crystal & space group & case & theory & remark & result \\
\hline
a-InZnO (In:Zn = 1:5) & - & Zn atom (neighbours O at 1.93, 1.94, 2.00 and 2.05 Å; nearest metal Zn at 2.85 Å; 2.49 Å from the defect) at interstitial H (charge +1; as a hydroxyl; nearest metals Zn at 2.5 Å, Zn at 2.5 Å, Zn at 2.6 Å, Zn at 2.7 Å and Zn at 2.8 Å) & HSE06 ΔSCF on r²SCAN geometries & not checked against measurements; a learned potential made the glass; includes a lasting rearrangement of the glass; without the cell's charged background, about 0.2 eV higher per unit of positive charge & core-level Zn 2p binding-energy shift (relative to its element's mean in the defect-free film) 0.36 eV \\
a-InZnO (In:Zn = 1:3) & - & Zn atom (bonded to 4 O at 1.99 to 2.03 Å), defect-free, quenched sample 4 & HSE06 on r²SCAN geometries & such values missed their lab check; a learned potential made the glass & quadrupole coupling C_Q of ⁶⁷Zn -11.2 MHz \\
O-covered Mo(110) (0.50 ML, threefold sites, 2×1) & - & Cl atom (bonded to Mo; Cl-Mo 2.26 Å) of intact adsorbed MoCl5, coverage 0.89 per nm² & r²SCAN+rVV10 & partly dissociated, with a bond stretched by over 18%; at best metastable, as a reacted form is lower & height above the adsorbate-free surface's top heavy atom 4.6 Å \\
NaSn$_2$As$_2$ & R$\bar{3}$m & r2SCAN structure & PBEsol + Boltzmann transport with a constant relaxation time & the same calculation in r2SCAN missed its lab check on Hall coefficients for a constant mean free path; without dispersion, so weakly bound layers or chains may lie too far apart; the mean Hall coefficient's sign depends on the scattering that is assumed; so anisotropic that a polycrystal's value can lie far from the mean & ordinary weak-field Hall coefficient at 295 K (negative if electron-like) (field along a) -6.97 ×10⁻¹⁰ m³/C; ordinary weak-field Hall coefficient at 295 K (negative if electron-like) (field along c) -6.85 ×10⁻¹⁰ m³/C; ordinary weak-field Hall coefficient at 295 K (negative if electron-like) (averaged over directions) -6.93 ×10⁻¹⁰ m³/C \\
gaseous GaF3(NHMe2) & - & name: (dimethylamine)trifluorogallium & B2GP-PLYP-D3(BJ)//ωB97X-D3(BJ) & not checked against measurements & vertical ionization energy 12.08 eV; adiabatic ionization energy (the cation is in loosely held pieces) 9.60 eV; adiabatic electron affinity (the anion is in loosely held pieces) 0.28 eV; anion vertical detachment energy (the anion is in loosely held pieces) 3.57 eV \\
a 4-atom Al cluster on θ-TaN(0001), with a full layer of NH in the places of the next N & - & unreacted with the surface & DFT (PBEsol) & the same calculation in r2SCAN+rVV10 missed its lab check; rests on an intact structure that is metastable against reacting with the surface; an idealized termination & energy of the heaped or upright form less the flat-lying form -0.94 eV \\
gaseous SiCl3(acac)⁺ & - & doublet, in loosely held pieces, cation of: (acetylacetonato)trichlorosilane & ωB97X-D3(BJ) & - & shortest Si-Cl distance 1.979 Å; shortest Si-O distance 1.666 Å \\
surface reaction cyclo[CH(SiCl)CHCHCHCH]* → (C5H5)* + SiCl* over the Si-terminated (10$\bar{1}$2) plane of NbSi$_2$ & - & - & rev-vdW-DF2 & the barrier may be too low, as DFT didn't follow the whole path & Si-C distance in the transition state (breaking bond) 2.68 Å; magnitude of the transition state's imaginary frequency (rigid slab) 105 cm-1; net Bader charge on the adsorbate in the transition state -0.74 e; zero-point correction to the forward barrier -0.02 eV \\
bare Ru(0001) & - & C atom (in CH3; bonded to 3 H, and to 3 Ru of the surface) of reacted AlMe2(OiPr) (split into C4H10AlO (on Ru) and CH3 (on Ru)), coverage 0.99 per nm² & r²SCAN+rVV10 & other products may be lower & shortest bond length C-H 1.11 Å; longest bond length C-H 1.12 Å; shortest bond length C-Ru (to the surface) 2.28 Å; longest bond length C-Ru (to the surface) 2.30 Å; height above the adsorbate-free surface's top heavy atom 1.7 Å \\
wurtzite AlN with Mg on 16.7% of the cation sites and Zr on 16.7% of the cation sites & - & (0001) film at 0% biaxial strain, one quasi-random Al32Mg8Zr8N48 cell & DFT (r2SCAN) & not checked against measurements & static permittivity perpendicular to c (at fixed strain) 9.47; static permittivity along c (at fixed strain) 12.78 \\
wurtzite GaN & P6$_3$mc & Co in an interstitial position (Co$_{\mathrm{i}}$), charge +2, spin 3/2, about C3v symmetry, nucleus: Ga with 4 N at 1.84 to 2.09 Å and 1 Co at 2.33 Å, 2.33 Å from the atom with the most spin, mean of 3 alike & hybrid DFT (HSE06) & the isotropic part lacks core polarization & principal ⁶⁹Ga hyperfine value (smallest in size) -14.2 MHz; principal ⁶⁹Ga hyperfine value (middle in size) -15.4 MHz; principal ⁶⁹Ga hyperfine value (largest in size) -16.4 MHz \\
gas-phase dissociative electron attachment e⁻ + SnCl2(OMe) → SnCl(OMe)⁻ + Cl & - & - & r²SCAN-D4//ωB97X-D3(BJ) & not checked against measurements & thermochemical threshold energy at 0 K 0.84 eV \\
SiMe3(OMe) adsorbed on Si(100)-(2×1), with one OH and one H on each dimer, and every OH on the same side of the row & - & coverage 0.85 per nm², intact & r²SCAN+rVV10 & - & net Bader charge on the adsorbate 0.05 e; vacuum level shift on adsorption -0.69 eV \\
Cu(111) (clean) vs. a-HfO$_2$ (6.7 OH nm⁻²) & - & initial uptake of (cyclopentadienyl)tris(dimethylamido)hafnium after the inhibitor methanesulfonic acid (100 Pa; a full layer wherever it stays), precursor at 10 Pa & transition-state theory on r²SCAN+rVV10 (no better than guessing on published processes) & this method missed its lab check on sticking probabilities; first steps on ideal surfaces, not a film's selectivity; one patch of a glass that a learned potential made; this approach missed its lab check on selectivity; uptake on Cu(111) is rough; uptake on HfO2 is rough & log10 of the uptake rate on Cu(111) over that on HfO2 (150 °C) 8.5; log10 of the uptake rate on Cu(111) over that on HfO2 (250 °C) 7.8 \\
bare NiAl(110) & - & surface Al atom (bonded to 8 Ni and 6 Al; 2.1 Å below the surface's top heavy atom; one of 8 alike) & PBEsol ΔSCF on r²SCAN+rVV10 geometries & its lab check passed, but had no case like this; its calibration, in a metal, may not carry over & core-level Al 2p3/2 binding energy (from the Fermi level, calibrated to one measured line) 72.30 eV \\
scandium-doped tetragonal Hf$_{0.75}$Zr$_{0.25}$O$_2$ (space group P42/nmc) with Sc on 6.25% of its cation sites and compensating vacancies on 1.56% of its O sites & - & stress-free, one quasi-random Hf23Zr7Sc2O63 cell & DFT (r2SCAN) & not checked against measurements & theoretical band gap (counting any defect levels) 4.70 eV \\
gas-phase dissociative electron attachment e⁻ + MgMe(OH) → Mg(OH)⁻ + CH3 & - & - & B2GP-PLYP-D3(BJ)//ωB97X-D3(BJ) & not checked against measurements & thermochemical threshold energy at 0 K 1.60 eV \\
the Y vacancy on Al/Y-terminated D019 Al3Y(10-10) & - & ideal cut, lowest-energy termination & RPBE + transition-state theory with r²SCAN vibrations & the same calculation in r2SCAN missed its lab check on pure metals' adatoms; a lower path may exist & log10 of the defect's own diffusion coefficient in cm²/s at 300 °C (along [001]) -19.4; log10 of the surface mass-transport diffusivity δD in cm³/s at 100 °C (along [001], stoichiometric crystal) -46.1; log10 of the surface mass-transport diffusivity δD in cm³/s at 300 °C (along [001], stoichiometric crystal) -32.6; log10 of the surface mass-transport diffusivity δD in cm³/s at 400 °C (along [001], stoichiometric crystal) -28.8 \\
decomposition of adsorbed Rh(cyclo[CCHCHCHCH])(C$_2$H$_4$)$_2$ to adsorbed Rh(C$_2$H$_4$)$_2$ and adsorbed cyclo[CCHCHCHCH] on the Al/Rh termination of RhAl(110) & - & - & rev-vdW-DF2 & this method missed its lab check & activation barrier from the adsorbed reactant 0.43 eV \\
IrAl & Pm-3m & H migration by the interstitial mechanism, no tunneling & RPBE + harmonic transition-state theory on rescaled r²SCAN geometries and vibrations & not checked against measurements; the real crystal is probably full of vacancies, unlike this ideal one; most of the impurity would be trapped at vacancies, so a measured diffusivity would be lower & log10 of the diffusivity in m²/s (100 °C) -14.6; log10 of the diffusivity in m²/s (400 °C) -10.8; log10 of the diffusivity in m²/s (800 °C) -9.1; activation energy of diffusion (Arrhenius slope at 400 °C) 0.62 eV; log10 of the diffusion prefactor D0 in m²/s (400 °C) -6.2 \\
amorphous oxide with a metal composition of In:Ga:Zn = 3:1:2 & - & O atom (bonded to 1 In and 2 Ga; 3.69 Å from the defect) at interstitial H (charge +1; as a hydroxyl; nearest metals Zn at 2.3 Å, Zn at 2.4 Å, In at 2.6 Å, In at 2.6 Å and In at 2.8 Å) & LAK on r²SCAN geometries & such values missed their lab check; a learned potential made the glass & quadrupole coupling C_Q of ¹⁷O 4.84 MHz \\
HfZrO$_4$ & Pc & Al–vacancy defect pair (AlHf–VO), polar orthorhombic phase, Hf and Zr in alternate (001) planes, charge +2, spin 1/2, on the O site with 2 Hf and 2 Zr at a mean 2.19 Å, about C1 symmetry, nucleus: O with 1 Al at 1.94 Å, 1 Zr at 2.36 Å and 1 Hf at 2.50 Å, with the most spin & r²SCAN on HSE06 geometries & in a test radical the isotropic part was over 25% off the all-electron value & isotropic ¹⁷O hyperfine coupling a -87.5 MHz; axial ¹⁷O hyperfine coupling b (A∥ = a + 2b) -107 MHz \\
H$_3$PO$_4$ attack on a Si(OH)$_3$-OSiH$_3$ cluster representing SiO$_2$ with Si–O bond rupture in aqueous medium & - & 3 further explicit waters, etchant at 1 mol/L, associative path & ωB97M-V/SMD//B3LYP-D4 & this method missed its lab check; the change with temperature is unreliable & Gibbs energy barrier at 80 °C (largest rise from the reactants or any minimum reached first) 81.5 kJ/mol; log10 of the Eyring rate per bond in s⁻¹ (80 °C, 1 mol/L of etchant) 0.8; Gibbs energy barrier at 160 °C (largest rise from the reactants or any minimum reached first) 99.2 kJ/mol; log10 of the Eyring rate per bond in s⁻¹ (160 °C, 1 mol/L of etchant) 1.0 \\
ScAl7N8 & Cm & La on Al's site, an ordered alloy, on the 2a site with 4 N neighbours at a mean 1.91 Å & r²SCAN with HSE06 band edges + a polaron self-interaction correction & such peaks were too low in GaN & emission peak if radiative (electron capture at charge +1) 3.91 eV \\
gas-phase dissociation InF3(py) → InF2(py) + F & - & py: pyridine & ωB97M-V//ωB97X-D3(BJ) & not checked against measurements & bond dissociation energy at 0 K 4.83 eV \\
2H-WSe$_2$ & - & N–N defect pair (NSe–NSe), 2H polytype, at the measured lattice, charge 0, atom: W with 2 N at 2.00 Å and 4 Se at 2.56 to 2.59 Å, 2.0 Å from the defect & HSE06 ΔSCF on r²SCAN geometries & such values missed their lab check, which had only other elements & core-level W 4f binding-energy shift (relative to the perfect crystal) 0.44 eV \\
Cr3Si-type Mo$_3$Os & - & r2SCAN structure & LAK + Boltzmann transport with a constant mean free path & not checked against measurements & transverse orbital magnetoresistance Δρ/ρ (averaged over three axes, with field times mean free path at 100 T nm) 4.1 %; transverse orbital magnetoresistance Δρ/ρ (averaged over three axes, with field times mean free path at 1000 T nm) 83 %; longitudinal orbital magnetoresistance Δρ/ρ (averaged over three axes, with field times mean free path at 100 T nm) 1.4 %; longitudinal orbital magnetoresistance Δρ/ρ (averaged over three axes, with field times mean free path at 1000 T nm) 21 % \\
Cl-terminated Si(001)-(2×1) with one subsurface P atom directly below the reaction site & - & reaction SiH4(g) + Cl* → H* + SiH3Cl(g) (exchange with a surface group; the two bonds swap partners) at a surface Si atom, 2.36 nm² cell & RPBE//r²SCAN+rVV10 & not checked against measurements; includes a rearrangement after desorption & overall barrier (largest rise from any state to a later one, desorption included) 2.00 eV \\
aqueous acid attack by H$_3$O⁺ on cluster-modeled MoO$_3$ (MoO$_2$(OH)-OMoO$_2$OH) with hydrolytic Mo-O bond rupture & - & 3 further explicit waters, etchant at 1 mol/L, hydrolysis & ωB97M-V/SMD//B3LYP-D4 & this method missed its lab check; in ωB97M-V/SMD it lies below a neighboring minimum, so is no barrier from that side; probably too high, as the hydronium must stay beside the bond; includes the metal's uptake of water; the metal may hold too few waters; forms with a further bridge, which can be much lower, were left out & Gibbs energy of the transition state relative to the separated reactants (Mo-O breaks, 25 °C) 55.0 kJ/mol \\
V_O near the SiO$_2$/4H-SiC interface, polar (0001) and (000-1) faces & - & 2.5 Å into the amorphous SiO2 from interface 2, the C face, (000-1), of 4H-SiC against SiO2, at a site bonded to 2 Si & hybrid DFT (HSE06) & one site in one model; one charge is only metastable; this method missed its lab check; includes rebonding & vertical level above valence band of 4H-SiC (charge -1 to 0) 2.74 eV; relaxation energy after the vertical transition (charge -1 to 0) 0.94 eV; mass-weighted displacement ΔQ between the charge states (0/-1) 3.6 amu^½ Å \\
gaseous RhCl(CO) & - & name: carbonylchlororhodium & ωB97M-V without VV10//ωB97X-D3(BJ) & not checked against measurements; a ground state's spin is unsure & mean static electronic polarizability 9.64 Å³ \\
Cu$_2$O(100) with bridging OH at an areal density of 5.6/nm², standing in for copper's native oxide & - & tricarbonyl(trimethylenemethane)ruthenium adsorbed on a full inhibitor layer of acetylacetone (enol) (bound by Hacac + OH* → C5H7O2* + H2O; 2.8 per nm²), less one molecule per cell,, 1.43 nm² cell & optB88-vdW//r²SCAN+rVV10 & not checked against measurements & molecular adsorption energy (negative if bound) -0.80 eV \\